Calculated properties

Compound	Space group	System	Functional	Electronic DOS in a window of about ±0.2 eV centered on the Fermi energy [states/eV per atom]
Sc3Pd2Al3Si	P-62m	(10-10) surface, 18.4 Å film	BLYP	0.522